At the DD-PBE0 + transition-state theory with r²SCAN prefactors level, a-InGaZnO$_{4}$ (cooled at 270 K/ps) with interstitial H (168-atom sample no. 6) (remark: a learned potential made the glass; the activation energy is too high, to judge by measurements) shows an activation energy of the defect's diffusivity (charge +1, 100 to 400 °C) of 1.30 eV and a log10 of the diffusivity's Arrhenius prefactor in cm²/s (charge +1, 100 to 400 °C) of -2.0.
According to HISS + transition-state theory with r²SCAN prefactors, H at an interstitial site in amorphous In-Zn oxide (In:Zn = 1:3 at. ratio) (153-atom sample no. 3) (remark: a learned potential made the glass; the activation energy is too high, to judge by measurements) has an activation energy of the defect's diffusivity (charge +1, 100 to 400 °C) of 1.54 eV and a log10 of the diffusivity's Arrhenius prefactor in cm²/s (charge +1, 100 to 400 °C) of -1.0.
According to r²SCAN + transition-state theory, interstitial H in a non-crystalline In-Ga-Zn mixed oxide (In:Ga:Zn = 1:3:2 by moles of metal) (168-atom sample no. 1) (remark: a learned potential made the glass; the activation energy is too high, to judge by measurements) has an activation energy of the defect's diffusivity (charge +1, 100 to 400 °C) of 1.37 eV and a log10 of the diffusivity's Arrhenius prefactor in cm²/s (charge +1, 100 to 400 °C) of -1.0.